Calculated properties

[DFT (PBEsol)] Ca4 Cu1 (P-421c), Zn_{Cu} center, 25% Zn substitution: a = 6.747 angstrom, length of lattice vector c = 7.265 angstrom, ⟨d⟩ from the doped site to its 8 NNs = 3.178 angstrom, change in cell volume per atom = 1.216 %
[DFT (r2SCAN)] Mg2VRh5B2 (P4/mbm): a = 9.381 angstrom, length of lattice vector c = 2.888 angstrom
[OFR2] La2 Sr1 (I4/mmm): computed energy band gap = 0.0 eV
[DFT (PBEsol)] (110)-oriented ordered BaSe0.5Te0.5 surface (P4/mmm), 6.8 Å slab: ionization energy = 4.4 eV
[SOGGA] Hf1 Mg1 Zn2 (Fm-3m): DOS near EF (about ±0.2 eV) = 0.291 states/eV per atom, ⟨vF⟩ = 5.859 10⁵ m/s
[hybrid DFT (HSE06)] wurtzite ZnS (P63mc), Ca_{Zn} center, on 1 of 18 sublattice sites (remark: doubtful: it includes the strain energy of another functional's geometry): energy of substitution = -1.6 eV
[DFT (PBEsol)] Ba1 Bi2 Mg2 (I4/mmm): heat of formation = -0.6 eV atom⁻¹
[hybrid DFT (HSE06)] Cu3N (Pm-3m), Ir substituting for Cu, 1 in 24 (remark: doubtful: the moment doesn't fit the electron count, so bands are partly filled on this k-mesh): computed occupied-unoccupied gap = 0.000 eV, net spin magnetic moment per cell = 1 μB, maximum spin magnetic moment on a single atom = 0.727 μB
[DFT (LDA)] Hg1 S1 (P42/mnm), S_{Hg}^0 center, 32-site supercell, μ_Hg at the Hg-rich limit (remark: doubtful: it includes the strain energy of another functional's geometry): defect formation energy = 2.4 eV
[DFT (r2SCAN)] Mn2Sb2O7 (Fd-3m), F substituting for O (4-fold site), 1 in 28 (remark: not the ground state): a = 10.21 angstrom, ⟨d⟩ from the doped site to its 4 NNs = 2.400 angstrom, change in cell volume per atom = 1.803 %
[DFT (PBEsol)] Au1 Ga2 Pd1 Sr1 (Cmme), Au_{Ga}^0 center (4-fold site), 30-atom simulation cell, with respect to the elemental phases: defect formation energy = 0.3 eV
[MACE-MPA-0 (machine-learned potential)] InTe (Fm-3m), Ge substituting for In, 1 in 16: energy of substitution = 0.5 eV